Calculated properties

Crystal	Space group	Method	Magnetization M [Bohr magnetons per atom]
Sr2ScNpO6	P21/c, monoclinic	DFT-r2SCAN	0.00
CrPt6Sn	P4/mmm, tetragonal	DFT-r2SCAN	0.41
K2In2RuO6	C2/m	DFT-r2SCAN	0.18
TaCo6Zn5	Cmmm, orthorhombic	DFT-r2SCAN	0.00
FeNi3Pt2	Fmmm	DFT-r2SCAN	1.03
Na2MnHfS4	P2/m, monoclinic	DFT-r2SCAN	0.00
NiPdCu2	P4/mmm, tetragonal	DFT-r2SCAN	0.00
C12H12CuN12	C2/c	r2SCAN+rVV10	0.00